{"compound": "clean Ir(111) surface", "system": "surface Ir atom (bonded to 9 Ir, and to Ru of the adsorbate; level with the adsorbate-free surface's top heavy atom) beside intact adsorbed RuO4, coverage 0.98 per nm²", "method": "PBEsol ΔSCF on r2SCAN+rVV10 geometries", "remark": "its lab check passed, but had no case like this; at best metastable, as a reacted form is lower", "Ir 4f7/2 core-electron binding energy (CEBE) from EF on a scale anchored to one measured line [eV]": 60.49, "Ir 4f7/2 relative binding energy (substrate line set to zero) [eV]": -0.31}